DFT results

Formula & Space group & Method & Remark & Result \\
\hline
Ba2InTaO6 & P4/mmm & revPBE & doubtful & hole effective mass (harmonic mean over directions) 0.652 m_0 \\
MgZnO2 & R-3m & revTPSS & doubtful: it includes the strain energy of another functional's geometry & ΔE (vs. Cm phase) -48.57 meV atom⁻¹ \\